YSc2Te4 (space group #12) | r2SCAN+rVV10 | atomic volume: 30.4 Å3/atom
CaMgSn6 (space group P4/mmm) | r²SCAN | E_form: -0.12 eV/atom
KPdF6 (space group #166) | r²SCAN | ρλ along the worst axis: 94.8 ×10⁻¹⁶ Ω m² | current spin polarisation P: -100 %
FeInGaO4 (space group #74) | r2SCAN+U | E_form: -1.87 eV/atom
La4BiTe2S (space group #10) | r2SCAN+rVV10 | ρλ along the worst axis: 39.8 ×10⁻¹⁶ Ω m²
Li2AgNpCl8 (space group #2) | r2SCAN+rVV10 | minimum lithium–chlorine bond distance d_min: 2.35 Å | minimum silver–chlorine bond distance d_min: 2.44 Å | minimum neptunium–chlorine bond distance d_min: 2.56 Å
Mg3Pt4In4 (space group #71) | r²SCAN | atomic volume: 18.9 Å3/atom
CsInThBr6 (space group #163) | r2SCAN+rVV10 | electric field gradient (EFG) Vzz at bromine nuclei: 8.91 ×10²¹ V/m² | Br-site field-gradient asymmetry parameter: 0.54 | magnitude of the Br quadrupole coupling constant: 66.5 MHz | highest zero-field quadrupole resonance frequency of the Br nuclei: 34.8 MHz
TlV5S8 (space group #8) | r²SCAN | total spin moment (SOC included): 2.00 μB per formula unit
C21H16Cl2O (space group #2) | r2SCAN+rVV10 | average Bader volume of C: 10.2 Å3 | average Bader volume of H: 6.7 Å3 | average Bader volume of O: 17.5 Å3 | average Bader volume of Cl: 30.7 Å3
Mg3BiSb (space group #2) | r2SCAN+rVV10 | calculated band-gap energy: 1.12 eV
ErCuP2 (space group Pnma) | r²SCAN | second-order elastic constant C44: 75.8 GPa | second-order elastic constant C55: 70.6 GPa | second-order elastic constant C66: 69.0 GPa
BiSc2O2 (space group #139) | r²SCAN | average Bader volume of Bi: 40.7 Å3 | average Bader volume of Sc: 10.2 Å3 | average Bader volume of O: 12.3 Å3
YAgP2Se6 (space group P-31c) | r2SCAN+rVV10 | bulk modulus divided by modulus of rigidity: 1.92 | longitudinal sound velocity vL: 3.05 km/s | shear-wave speed cs: 1.69 km/s | Debye-averaged speed of sound: 1.88 km/s | Debye temperature θD: 190 K | minimum phonon thermal conductivity: 0.41 W/mK
MgCu5Al2 (space group I41/amd) | r²SCAN | average Bader volume of Mg: 5.1 Å3 | average Bader volume of Cu: 15.9 Å3 | average Bader volume of Al: 9.5 Å3
LaRuGa2 (space group #62) | r²SCAN | average interband ε₂ between 800 and 2500 nm: 27